Calculated properties

Q: What does r2SCAN give for LaBO$_{3}$ (lanthanum orthoborate) [No. 167]?
A: The E$_{f}$ is -3.3 eV atom⁻¹.

Q: What does isotropic Eliashberg theory in r²SCAN give for In3S4 [Fd-3m]?
A: The superconducting transition temperature from isotropic Eliashberg theory is 12.4 K.

Q: What does r²SCAN+rVV10 give for TlSn$_{2}$Se$_{3}$(010) [No. 71]?
A: The work function Φ is 4.5 eV.

Task: estimate the r2SCAN result for AcRh$_{2}$Sn$_{2}$(103) [No. 129].
Answer: work function Φ 3.9 eV

Task: estimate the r2SCAN result for Ti$_{4}$NbIn$_{3}$ [No. 139].
Answer: redness minus yellowness (a* − b*) -7.9

Q: What does r2SCAN give for the (103) surface of Gd2BiO2 [I4/mmm]?
A: The γ$_{surf}$ is 0.8 J/m2.

Q: What does r2SCAN give for L12 MnPt3 [Pm-3m]?
A: The ratio of the second-largest to the largest principal plasma energy is 1, the solar absorptivity of a planar surface is 35 %, the luminous transmittance in daylight (10 nm film) is 19 %, the Q$_{LSP}$ (−ε′/ε″) at 633 nm is 0.17, the reflectance (633 nm) is 58 % and the reflectivity difference ΔR between polarisations at λ = 633 nm is 0 points.

Task: estimate the r²SCAN+rVV10 result for Cu$_{2}$CdSiTe$_{2}$Se$_{2}$ [No. 42].
Answer: max. AOFM for longitudinal acoustic waves 51.83 10⁻¹⁵ s³/kg, Brillouin figure (n⁷p²/ρv)_max 1413 10⁻⁹ m² s/kg, orientation-averaged dn/dp -11.54 10⁻³ per GPa and stress-optical constant C$_{max}$ 62.6 per TPa